Relaxed structures from a DFT study of the aqueous cleavage of the Ge-Ge bond of GeH2(GeH3)-GeH3 (a cluster model of germanium) by HF; 6 further explicit waters

They can include metastable forms and fragments. Learned potentials proposed many of the starting structures.

The reactants' complex (1 F, 3 Ge, 21 H and 6 O atoms, singlet), relaxed in B3LYP-D4 in a continuum of water:
31
pbc="F F F"
Ge 3.147 1.32 0.008
Ge 0.875 1.218 -0.863
Ge 0.781 0.093 -3.018
F -0.597 -2.813 -0.78
O 1.063 -0.7 2.653
O -2.4 -1.561 0.114
O 1.728 -2.252 0.487
O -2.915 0.676 -1.299
O -1.594 -0.271 2.354
O -2.375 2.051 1.024
H 3.142 1.631 1.521
H 3.862 -0.033 -0.194
H 3.974 2.408 -0.708
H -0.011 0.456 0.133
H 0.302 2.648 -0.994
H 1.529 0.903 -4.098
H 1.436 -1.301 -2.926
H -0.679 -0.092 -3.486
H -0.619 -0.411 2.5
H 1.328 -1.239 1.864
H 1.546 0.135 2.553
H -2.608 -0.786 -0.479
H -1.407 -2.238 -0.382
H 0.903 -2.441 -0.014
H 2.278 -1.735 -0.122
H -2.704 1.27 -0.536
H -2.195 0.811 -1.935
H -2.026 -0.488 3.194
H -2.115 -1.148 0.973
H -1.591 2.607 0.901
H -2.057 1.283 1.555

The products' complex (1 F, 3 Ge, 21 H and 6 O atoms, singlet), relaxed in B3LYP-D4 in a continuum of water:
31
pbc="F F F"
Ge 1.067 -1.942 1.516
Ge 0.301 -2.882 -0.597
Ge -3.009 -1.767 1.907
F 0.059 -1.428 -1.701
O 2.958 1.35 0.296
O 0.41 2.537 -2.334
O 2.131 0.437 -2.172
O -1.433 1.767 1.171
O -1.601 0.84 -1.407
O 0.868 3.117 0.38
H 0.896 -3.005 2.614
H 0.227 -0.699 1.842
H 2.552 -1.563 1.384
H -1.095 -3.521 -0.624
H 1.323 -3.701 -1.404
H -2.143 -3.005 2.192
H -2.621 -0.638 2.878
H -4.494 -2.122 2.106
H -2.78 -1.303 0.461
H 2.206 1.983 0.43
H 2.857 0.681 0.99
H 0.455 3.045 -3.158
H 1.088 1.815 -2.41
H 1.479 -0.271 -2.014
H 2.471 0.676 -1.275
H -1.302 1.016 1.771
H -1.545 1.359 0.276
H -1.122 -0.008 -1.475
H -0.989 1.49 -1.822
H 0.705 3.081 -0.588
H 0.083 2.661 0.764

An intermediate (1 F, 3 Ge, 21 H and 6 O atoms, singlet), relaxed in B3LYP-D4 in a continuum of water:
31
pbc="F F F"
Ge -2.087 1.898 -1.157
Ge 0.302 1.541 -0.881
Ge -0.03 -0.688 -3.541
F 0.467 2.329 0.896
O -0.788 0.464 2.507
O -0.626 -2.489 -0.736
O 1.447 -0.706 2.676
O 2.758 1.413 1.987
O -2.322 -1.147 0.974
O 1.63 -2.453 0.804
H -2.307 2.994 -2.216
H -2.749 0.593 -1.63
H -2.708 2.339 0.181
H 1.307 2.499 -1.537
H 0.865 0.185 -0.45
H -0.966 0.035 -4.618
H 0.2 0.729 -2.732
H 1.315 -0.477 -4.383
H -0.486 1.228 1.971
H 0.487 -0.291 2.637
H -1.379 -0.069 1.911
H -0.484 -2.052 -1.619
H -0.926 -3.388 -0.946
H 2.058 0.078 2.444
H 0.828 -2.467 0.22
H 1.52 -1.395 1.916
H 1.982 1.893 1.614
H -2.993 -0.693 0.443
H -1.75 -1.614 0.318
H 2.371 -2.241 0.215
H 3.066 1.952 2.733
